Simulation summary

PF3⁺ + Ru(PF3) + 2e⁻ fragmentation channel of gas-phase Ru(PF3)2 under electron impact / r2SCAN-D4//ωB97X-D3(BJ) (remark: not checked against measurements; a ground state's spin is unsure) / minimum energy thermochemically required for the reaction at 0 K: 12.90 eV
gas-phase dissociative ionization e⁻ + ReO3(OMe) → ReO3 + OCH3⁺ (rearranged) + 2 e⁻ / PBE0-D3(BJ)//ωB97X-D3(BJ) (remark: not checked against measurements) / minimum energy thermochemically required for the reaction at 0 K: 11.47 eV
gas-phase dissociative electron attachment e⁻ + SiH2(NEt2)2 → SiH(NEt2)2⁻ + H / PBE0-D3(BJ)//ωB97X-D3(BJ) (remark: not checked against measurements) / minimum energy thermochemically required for the reaction at 0 K: 2.75 eV
gas-phase dissociative ionization e⁻ + Hdmae → NMe2⁺ + CH2CH2OH + 2 e⁻, parent molecule: 2-dimethylaminoethanol / r2SCAN-D4//ωB97X-D3(BJ) (remark: a ground state's spin is unsure; the ion is taken intact, though it has a lower isomer) / minimum energy thermochemically required for the reaction at 0 K: 11.60 eV